Calculated properties

## non-crystalline SrTiO$_3$, reaction Ti-O + H2 → Ti-H + H-O of one molecule with one Ti-O bond, for cleavage of an individual 1.98 Å Ti–O bond chosen for a low-lying transition state, target Ti bearing 5 O, departing O shared by 3 Ti and 1 Sr at 96°, 107° and 156° to that bond
PBE0-D3(BJ) on r2SCAN+rVV10 geometries results
remark: barely checked against measurements; a learned potential made the glass; other bonds change too; probably about 0.2 eV too low, to judge by coupled cluster on molecules; the search is unsure in glasses with a metal; reducing the cations instead may be far more favourable; includes the molecule's move from another atom, where it may react more easily; the attacked bond doesn't fully break
activation barrier (from the molecule's lowest state beside the bond): 0.43 eV

## β-Si3N4(0001) with 6.0 NH2 and 6.0 NH per nm², etch step (*N)SiF3 + HF(g) → *NH + SiF4(g) (HF breaking the last Si-N back bond; once the site has reacted with 2 HF; the site also has a dative bond), 1.50 nm² cell
r2SCAN+rVV10 results
remark: this method missed its lab check on barriers; a higher saddle may lie on the way; other bonds change too; the reference surface relaxed to a lower form; the saddle covers only a later part of the step
activation barrier (from the adsorbed state): 0.94 eV
transition-state energy (relative to the separated reactants): 0.09 eV
overall barrier (largest rise from any state to a later one, desorption included): 0.94 eV

## hydroxylated β-Ga2O3(010), with 5.8 terminal OH and 5.8 bridging OH per nm², reaction O-H* + ZrCp(NMe2)3 → O-Zr(C5H5)(NMe2)2* + HNMe2 (first ligand exchange), 1.37 nm² cell
ωB97M-V//r2SCAN+rVV10 results
remark: r2SCAN+rVV10 missed its lab check on barriers; a barrierless path may exist; a lower path may exist
activation barrier (from the adsorbed state): 0.31 eV
transition-state energy (relative to the separated reactants): -0.96 eV
reverse barrier (from the adsorbed products): 0.81 eV

## hydroxylated α-cristobalite SiO$_2$(101) (single silanols, 4.9 OH/nm²), reaction O-H* + O-SiH2(NEt2)* → (O)2SiH2* + HNEt2 (later ligand exchange; following O-H* + SiH2(NEt2)2 → O-SiH2(NEt2)* + HNEt2; the grafted Si is bonded to one O of the surface), computational cell spanning 1.63 nm^2
rev-vdW-DF2//r2SCAN+rVV10 results
remark: r2SCAN+rVV10 missed its lab check on barriers
activation barrier: 0.58 eV
reverse barrier (from an intermediate): 0.80 eV

## Si0.5Ge0.5(100)-(2×1), with one H on each dimer atom, etch step (*Si)GeH3 → *SiH + GeH2(g) (GeH2 leaving; once the site has reacted with 2 H2), at the Ge that starts bonded to H at 1.53, H at 1.53, H at 1.54 and Si at 2.40 Å, whose 1.53 Å bond breaks, whose 2.40 Å bond breaks, 1.22 nm² cell
HSE06-D3(BJ)//r2SCAN+rVV10 results
remark: r2SCAN+rVV10 missed its lab check on barriers; a lower path may exist; one random arrangement of the alloy; the products lie above the transition state; the saddle covers only part of the step
activation barrier: 1.47 eV
overall barrier (largest rise from any state to a later one, desorption included): 2.09 eV

## Si(100)-(2×1), with one H on each dimer atom, reaction Si-H* + CoCp2 → Si-C5H5* + CoH(C5H5) (ligand's swap with surface hydrogen), 1.18 nm² cell
RPBE//r2SCAN+rVV10 results
remark: not checked against measurements; a spin crossing wasn't calculated
activation barrier (from the adsorbed state): 1.97 eV
transition-state energy (relative to the separated reactants): 2.25 eV
reverse barrier (largest rise from a minimum to a saddle): 0.81 eV
overall barrier (largest rise from any state to a later one, desorption included): 2.28 eV

## clean Ge(001)-(2×1) apart from the reaction site, reaction PHC(CH3)3* → PC(CH3)3* + H* (decomposition of an adsorbed fragment; the group's H moves to a surface Ge atom that is three or more bonds from its site, and its P atom bonds to a surface Ge atom that is two bonds from its site) at the two atoms of one dimer (Ge-PHC(CH3)3 and Ge-H), 2.56 nm² simulation cell
HSE06-D3(BJ)//r2SCAN+rVV10 results
remark: r2SCAN+rVV10 missed its lab check on barriers
activation barrier: 1.50 eV
reverse barrier: 1.16 eV

## clean (0001)-oriented α-Al$_2$O$_3$ slab, etch step SF6(g) → 3 F (each on 1 Al) + SF3 (near the surface, with no covalent bond to it), where the SF3 is held as a cation (SF6 breaking its S-F bond), in-plane supercell area: 1.37 nm2
rev-vdW-DF2//r2SCAN+rVV10 results
remark: not checked against measurements; a spin crossing wasn't calculated; the saddle may be that of another motion
activation barrier (from the adsorbed state): 0.45 eV
transition-state energy (relative to the separated reactants): 0.13 eV
reverse barrier: 3.32 eV
overall barrier (largest rise from any state to a later one): 0.45 eV

## otherwise clean InN(10$\bar{1}$0) surface, reaction Cl* + H* → HCl(g) (recombinative desorption) at two bonded surface atoms (In-Cl and N-H), 1.61 nm² simulation cell
rev-vdW-DF2//r2SCAN+rVV10 results
remark: r2SCAN+rVV10 missed its lab check on barriers; no saddle was found
activation barrier: 2.96 eV

## hydroxylated hexagonal La$_2$O$_3$(0001) surface with 10.0 OH/nm², reaction O-H* + La(iPrCp)3 → O-La(iPrCp)2* + iPrCpH (first ligand exchange), 1.20 nm² simulation cell
r2SCAN+rVV10 results
remark: this method missed its lab check on barriers; a higher saddle may lie on the way; crowded by its periodic images
activation barrier (from the adsorbed state): 0.72 eV
transition-state energy (relative to the separated reactants): -1.50 eV
reverse barrier (from the adsorbed products): 0.22 eV

## non-crystalline As$_2$Se$_3$, reaction As-Se + NH3 → As-NH2 + H-Se of one molecule with one As-Se bond, attack at the As of one AsSe3 unit, 2.41 Å bond taken as typical, leaving Se shared by 2 As with a bridging angle of 94°
PBE0-D3(BJ) on r2SCAN+rVV10 geometries results
remark: barely checked against measurements; a learned potential made the glass; other bonds change too; probably about 0.2 eV too low, to judge by coupled cluster on molecules; includes the molecule's move from another atom, where it may react more easily; a higher saddle may lie on the way
activation barrier (from the molecule's lowest state beside the bond): 1.91 eV

## 4H-SiC(0001), with one H on each top Si atom, reaction Si-H* + SiH3(NiPr2) → Si-SiH3* + HNiPr2 (ligand exchange on a hydrogen-ended surface), 0.98 nm² cell
HSE06-D3(BJ)//r2SCAN+rVV10 results
remark: not checked against measurements; a lower path may exist; on the hexagonally stacked one of this polytype's two terraces
activation barrier (largest rise from a minimum to a saddle): 1.89 eV
transition-state energy (relative to the separated reactants): 1.33 eV
reverse barrier (largest rise from a minimum to a saddle): 1.65 eV
overall barrier (largest rise from any state to a later one, desorption included): 1.89 eV

## H-passivated Ge(001)-(2×1), reaction SnH4(g) + H* → SnH3* + H2(g) (exchange with a surface group; the two bonds swap partners) at a surface Sn atom next to Ge, 2.56 nm² simulation cell
ωB97M-V//r2SCAN+rVV10 with a CCSD(T) cluster correction results
remark: not checked against measurements
activation barrier (from the adsorbed state): 1.65 eV
transition-state energy (relative to the separated reactants): 1.34 eV
reverse barrier (from the adsorbed products): 2.24 eV
overall barrier (largest rise from any state to a later one, desorption included): 1.65 eV

## bare monoclinic HfO$_2$($\bar{1}$11), reaction BCl3 → BCl2* + Cl* (dissociative adsorption), computational cell spanning 1.31 nm^2
RPBE//r2SCAN+rVV10 results
remark: r2SCAN+rVV10 missed its lab check on barriers
activation barrier (from the adsorbed state): 0.10 eV
transition-state energy (relative to the separated reactants): -1.26 eV
reverse barrier: 0.19 eV

## GaAs(001)-β2(2×4), clean, reaction H2O(g) → OH* + H* (dissociative adsorption; OH goes to the Ga atom and H to the As atom) at a threefold atom at the trench's edge and the dimer atom that it bears (bare Ga and bare As), 2.55 nm² simulation cell
RPBE//r2SCAN+rVV10 results
remark: r2SCAN+rVV10 missed its lab check on barriers
activation barrier (from the adsorbed state): 1.18 eV
transition-state energy (relative to the separated reactants): 0.90 eV
reverse barrier: 0.98 eV

## bare AlAs (110) surface, reaction NH3(g) → NH2* + H* (dissociative adsorption; NH2 goes to the Al atom and H to the As atom) at two bonded surface atoms (bare Al and bare As), computational cell spanning 1.36 nm^2
RPBE//r2SCAN+rVV10 results
remark: r2SCAN+rVV10 missed its lab check on barriers
activation barrier (from the adsorbed state): 1.78 eV
transition-state energy (relative to the separated reactants): 0.62 eV
reverse barrier: 0.47 eV

## α-AlF$_3$(01$\bar{1}$2) with a single AlF$_3$ ad-unit, ligand transfer F* + Zn(acac)2 → acac* + ZnF(acac), which hands acac to the added Al atom (originally bonded to 5 F), in-plane supercell area: 1.92 nm2
RPBE//r2SCAN+rVV10 results
remark: r2SCAN+rVV10 missed its lab check on barriers; a higher saddle may lie on the way; a lower path may exist; the barrier may be largely the molecule's release from another site; the saddle covers only part of the step
activation barrier (from the adsorbed state): 0.98 eV
transition-state energy (relative to the separated reactants): 0.75 eV

## fluorine-terminated bixbyite-type Y$_2$O$_3$(111) with a F surface density of 3.1 nm⁻², ligand transfer F* + SiCl2(CH3)2 → Cl* + SiFCl(CH3)2, which hands Cl to a top Y atom (originally bonded to 3 O and 3 F), in-plane supercell area: 1.94 nm2
r2SCAN+rVV10 results
remark: this method missed its lab check on barriers; the reagent may bind far more strongly at the surface's O
activation barrier (from the adsorbed state): 1.06 eV
overall barrier (largest rise from any state to a later one, desorption included): 1.06 eV

## Ta(110) with 3.3×10¹⁴ Br/cm² on its terrace, etch step *TaBr + *Br → TaBr2(g) (the Ta is an adatom, and takes Br from the terrace), in-plane supercell area: 1.23 nm2
rev-vdW-DF2//r2SCAN+rVV10 results
remark: not checked against measurements; its electronic state is in doubt; the saddle may be that of another motion
activation barrier: 0.49 eV
reverse barrier (from the adsorbed products): 0.14 eV

## adsorbate-free Ti(0001), reaction NH3 → NH2* + H* (dissociative adsorption), 1.19 nm² simulation cell
RPBE//r2SCAN+rVV10 results
remark: r2SCAN+rVV10 missed its lab check on barriers; its electronic state is in doubt; r2SCAN+rVV10's magnetism here may be an artefact
activation barrier (from the adsorbed state): 0.60 eV
transition-state energy (relative to the separated reactants): -0.05 eV
reverse barrier: 1.72 eV

## bare Al(111), reaction NH3 → NH2* + H* (dissociative adsorption), 1.10 nm² cell
rev-vdW-DF2//r2SCAN+rVV10 results
remark: r2SCAN+rVV10 missed its lab check on barriers
activation barrier (from the adsorbed state): 1.26 eV
transition-state energy (relative to the separated reactants): 0.55 eV
reverse barrier: 0.60 eV

## clean Si(001)-(2×1) surface with As as the topmost atomic layer, reaction In (adatom) + As (top layer) → In (top layer) + As (adatom) (an adatom's exchange into the top layer), 2.36 nm² simulation cell
RPBE//r2SCAN+rVV10 results
remark: not checked against measurements; a higher saddle may lie on the way
activation barrier: 1.46 eV
reverse barrier: 0.69 eV

## fluorine-terminated bixbyite-type In$_2$O$_3$(111) with a F surface density of 3.4 nm⁻², ligand transfer F* + SOCl2 → Cl* + SOFCl, which hands Cl to a top In atom (originally bonded to 3 O and 3 F), in-plane supercell area: 1.78 nm2
ωB97M-V//r2SCAN+rVV10 results
remark: r2SCAN+rVV10 missed its lab check on barriers; a higher saddle may lie on the way; the barrier may be largely the molecule's release from another site; the reagent may bind far more strongly at the surface's O
activation barrier (from the adsorbed state): 1.41 eV